Simulation summary

Q: What does PET-OMAD-S (machine-learned potential) give for AgHgTeI (space group Pmma)?
A: The K_0 is 19 GPa.

Task: estimate the PET-OMat-S+D3(BJ) (machine-learned potential) result for cubic HgTe (space group #216).
Answer: K_0 41 GPa
In experiments on HgTe (F-43m), the bulk modulus is 47.59 GPa.

Task: estimate the DFT (PBE) result for tetragonal NbNiAl2 (space group #119).
Answer: K_0 141 GPa

Q: What does SevenNet-l3i5 (machine-learned potential) give for orthorhombic ordered Hf0.5Ti0.5VO4 (space group #71)?
A: The K_0 is 222 GPa.

Q: What does GFN1-xTB (tight binding) give for orthorhombic ordered Ge0.3Si0.7 (space group #44)?
A: The K_0 is 80 GPa.

Task: estimate the PET-OMat-S (machine-learned potential) result for hexagonal ordered Ta0.5Nb0.5C (space group #187).
Answer: K_0 272 GPa

Q: What does PBE+D3(BJ) give for Ga3P3H2 (space group R3m)?
A: The K_0 is 39 GPa.

Task: estimate the PET-OMat-S+D3(BJ) (machine-learned potential) result for tetragonal ordered AlSb0.5As0.25P0.25 (space group #111).
Answer: K_0 66 GPa